The etch step (*Si)2(*SiH)SiH + HCl(g) → (*Si)2SiHCl + *SiH2 (HCl breaking the Si-Si dimer bond) on Si(100)-(2×1):H with one H on each dimer atom (1.18 nm² cell) was studied in HSE06-D3(BJ)//r2SCAN+rVV10 (remark: not checked against measurements), where its E_ads of the reactant prior to reaction (more negative = stronger binding) equals -0.16 eV and its reaction energy from the separated reactants to the product equals -0.93 eV.
Within RPBE//r2SCAN+rVV10, the etch step (*O)2Si(OH)2 + H2O(g) → (*O)Si(OH)3 + *OH (H2O breaking the Si-O back bond) on amorphous SiO₂ with a surface OH concentration of 4.1 × 10¹⁴ cm⁻² (at a site where one Si atom starts bonded to O at 1.60, O at 1.63, O at 1.64, O at 1.64 Å, 1.45 nm² cell) (remark: not checked against measurements; one patch of a glass that a learned potential made; one site of one small amorphous model; the surface is metastable, as it has a lower form) is found to have an E_ads of the reactant prior to reaction (more negative = stronger binding) of -0.11 eV.
Within HSE06-D3(BJ)//r2SCAN+rVV10, the etch step F2(g) → F (on a further Ge) + F (on its neighbour Ge and a further Ge), with the surface's Ge-Ge parted (the first reaction of F2 near the Si-Ge back bond of (*Ge)2SiF2; once the site has reacted with 1 F2) on Si₀.₅Ge₀.₅(100)-(2×1), with one F on each dimer atom (at a site where one Ge atom starts bonded to Si at 2.37, Ge at 2.43, Ge at 2.44, Ge at 2.44 Å, 1.22 nm² cell) (remark: not checked against measurements; one random arrangement of the alloy) is found to have an E_ads of the reactant prior to reaction (more negative = stronger binding) of -0.04 eV and a reaction energy from the separated reactants to the product of -4.28 eV.